{"compound": "K₅ORbTe₂", "space_group": "I4mm", "method": "MS0", "electron effective mass [m_0]": 0.36}
{"compound": "As₄BeMgSi₂", "space_group": "I4̄2m", "method": "r2SCAN", "electron effective mass [m_0]": 0.18}
{"compound": "AsInO₃", "space_group": "R3m", "method": "TM", "electron effective mass [m_0]": 0.50}
{"compound": "SrGaTaS5", "space_group": "C2/c", "method": "r2SCAN", "electron effective mass [m_0]": 0.22}
{"compound": "AgF₆NaPt", "space_group": "P312", "method": "r2SCAN+D3(BJ)-ATM", "remark": "doubtful", "electron effective mass [m_0]": 3.71}
{"compound": "AsCa₂NaO", "space_group": "P4/mmm", "method": "r2SCAN", "electron effective mass [m_0]": 0.26}
{"compound": "Mg6HgS6Se", "space_group": "R3m", "method": "r2SCAN+rVV10", "electron effective mass [m_0]": 0.28}
{"compound": "Ca3PBr3", "space_group": "Pm-3m", "method": "PBEsol", "electron effective mass [m_0]": 0.39}
{"compound": "Al₂B₄N₃P₃", "space_group": "C222", "method": "vdW-DF2", "electron effective mass [m_0]": 0.27}
{"compound": "Al₂RhS₆Sc", "space_group": "R3̄", "method": "LDA", "electron effective mass [m_0]": 1.15}
{"compound": "CLiSc", "space_group": "F4̄3m", "method": "LDA", "electron effective mass [m_0]": 0.78}
{"compound": "S₂SnSr", "space_group": "R3̄m", "method": "LDA", "electron effective mass [m_0]": 0.25}
{"compound": "Rb2CN2", "space_group": "C2/m", "method": "optB86b-vdW", "electron effective mass [m_0]": 0.61}
{"compound": "Al₂BiInP₂", "space_group": "I4̄m2", "method": "PBEsol", "electron effective mass [m_0]": 0.06}
{"compound": "Ba₂F₆Sn", "space_group": "Immm", "method": "r2SCAN+rVV10", "electron effective mass [m_0]": 0.93}
{"compound": "MgCd3Te2SSe", "space_group": "Pm", "method": "r2SCAN", "electron effective mass [m_0]": 0.14}
{"compound": "ScGa2AlN4", "space_group": "Cmmm", "method": "HSE06", "electron effective mass [m_0]": 0.23}
{"compound": "Cs2BiOF5", "space_group": "I4mm", "method": "AM05", "electron effective mass [m_0]": 1.29}
{"compound": "BaNa₄P₂", "space_group": "R3̄m", "method": "PBEsol", "electron effective mass [m_0]": 0.13}
{"compound": "TeSeO6", "space_group": "R32", "system": "2 + 2 superlattice", "method": "r2SCAN", "electron effective mass [m_0]": 0.52}
{"compound": "FGeLaN₂", "space_group": "Cmcm", "method": "vdW-DF-C09", "electron effective mass [m_0]": 0.68}
{"compound": "Y₂Se₃ (diyttrium triselenide)", "space_group": "C2/c", "method": "r2SCAN", "remark": "doubtful", "electron effective mass [m_0]": 0.40}
{"compound": "ordered GaAs₀.₈Sb₀.₂", "space_group": "Imm2", "method": "v2-sregTM", "electron effective mass [m_0]": 0.04}
{"compound": "Al₂GaInO₆", "space_group": "Cm", "method": "PBEsol", "electron effective mass [m_0]": 0.29}
{"compound": "Ag₂Li₂S₄Ti", "space_group": "C222", "method": "PBEsol", "electron effective mass [m_0]": 1.36}
{"compound": "Nb₂O₈ScY", "space_group": "P2", "method": "r2SCAN+D3(BJ)", "remark": "doubtful", "electron effective mass [m_0]": 2.44}
{"compound": "YScF6", "space_group": "Fm-3m", "method": "PBEsol", "remark": "doubtful", "electron effective mass [m_0]": 1.91}
{"compound": "CdPbSe₂", "space_group": "P4/nmm", "method": "HSE06", "electron effective mass [m_0]": 0.30}
{"compound": "BaCaSb₂Sn", "space_group": "Cmc2₁", "method": "r2SCAN", "electron effective mass [m_0]": 0.68}
{"compound": "KGaO₂ (potassium metagallate)", "space_group": "I4̄2d", "method": "PBEsol", "electron effective mass [m_0]": 0.38}
{"compound": "Ga₅In₂N₇", "space_group": "R3m", "method": "PBEsol", "remark": "doubtful: the gap is so narrow that the bands may be inverted", "electron effective mass [m_0]": 0.07}
{"compound": "Hf₂S₅SeTi", "space_group": "P1", "method": "HSE03", "remark": "doubtful", "electron effective mass [m_0]": 0.63}